DFT results

Calculations on monoclinic TlCuTiTe$_{3}$ in P2$_{1}$/m with r2SCAN yield a volume of 27.9 Å³ per atom.
With r2SCAN with hybrid band edges, we obtain for amorphous Al2Zr2O7 on 4H-SiC (remark: a learned potential made the glass) a hole barrier of 2.51 eV.
With r2SCAN with HSE06 band edges, we obtain for Ir on InGaAs2(110) (remark: this method failed a lab check: a barrier's change between two contacts on one III–V crystal; this method failed a lab check: a barrier's change between two nitrides or other such compounds on Si or Ge) an electron barrier of -0.197 eV and a hole barrier of 0.716 eV.
Calculations on a TiO$_{2}$(110) (P4$_{2}$/mnm)/ZrSiO$_{4}$(100) stack with r2SCAN+rVV10 with HSE06 band edges yield a valence offset (film less substrate) of 1.35 eV and a conduction offset (film less substrate) of -1.76 eV.
With r2SCAN+rVV10, we obtain for R-3m Sb(0001) on P42/nmc ZrO2(101) a shortest distance across of 2.89 Å and an interface dipole of -0.112 eV.
With r2SCAN+rVV10 with HSE06 band edges, we obtain for Fm-3m Pt(111) on Pnma LaGaO3(110) (remark: this method failed a lab check: a barrier's change between two metals on one substrate) an electron barrier of 2.78 eV and a hole barrier of 2.72 eV.
With r2SCAN, we obtain for orthorhombic VWB$_{3}$ in Cmcm a net magnetic moment of 0.00 μB per atom.
With r2SCAN+rVV10, we obtain for P63/mmc Ho(10-10) on Cmcm InVO4(011) a shortest distance across of 2.11 Å and an interface dipole of -1.50 eV.